{"formula": "adjacent Nb_W–Cl_S complex in free-standing monolayer 2H-WS2", "xc": "rev-vdW-DF2", "remark": "a lower bound, as the guest's own compounds aren't counted; not checked against measurements", "charge-neutral defect formation energy for tungsten-rich growth, with niobium from the body-centered cubic metal and chlorine from Cl2 gas [eV]": -2.16, "charge-neutral defect formation energy for sulfur-rich growth, with niobium from the body-centered cubic metal and chlorine from Cl2 gas [eV]": -3.41}
{"formula": "an adatom of In on free-standing monolayer 1T-ZrS2", "xc": "r2SCAN+rVV10", "remark": "depends on the cell's size; not checked against measurements", "energy of formation when neutral, from solid indium [eV]": 0.13}
{"formula": "Ta on W's site in free-standing monolayer WSe2 (2H) under 2% biaxial compression", "xc": "HSE", "remark": "depends on the cell's size; not checked against measurements", "zero-charge formation energy from bcc Ta and bcc W metals [eV]": -0.54}
{"formula": "Si_Se defect in a free-standing 1T-ZrSe2 monolayer", "xc": "HSE", "remark": "depends on the cell's size; a lower bound, as the guest's own compounds aren't counted; not checked against measurements", "defect formation energy in the neutral charge state, Zr-rich limit, bulk diamond-cubic Si as the Si reservoir [eV]": 2.03, "defect formation energy in the neutral charge state, Se-rich limit, bulk diamond-cubic Si as the Si reservoir [eV]": 4.38}
{"formula": "Sb_S defect in a free-standing 1T-PtS2 monolayer", "xc": "r2SCAN+rVV10", "remark": "a lower bound, as the guest's own compounds aren't counted; not checked against measurements", "E_f(q = 0), Pt-rich, μ_Sb = μ(solid Sb) [eV]": 0.81, "E_f(q = 0), S-rich, μ_Sb = μ(solid Sb) [eV]": 1.36}
{"formula": "lone In adatom on free-standing Cairo-pentagonal monolayer PdSe2", "xc": "r2SCAN+rVV10", "remark": "not checked against measurements", "energy of formation when neutral, from solid indium [eV]": 0.62}
{"formula": "an adatom of Cl on free-standing monolayer GeSe (puckered)", "xc": "HSE", "remark": "not checked against measurements", "ΔHf(q = 0) vs Cl2 gas [eV]": -0.66}